Calculations on a surface W atom (bonded to 10 W, and to Cl of the adsorbate; level with the adsorbate-free surface's top heavy atom; one of 7 alike) beside reacted WCl6 (split into Cl4W (on W) and 2 × Cl (on W)) on clean W(110) (areal coverage of 0.88 per square nanometer) with PBEsol ΔSCF on r2SCAN+rVV10 geometries (remark: its lab check passed, but had no case like this; other products may be lower) yield an EB(W 4f7/2) (EF = 0, calibrated to one experimental line) of 31.26 eV and a W 4f7/2 CLS relative to the substrate component of -0.13 eV.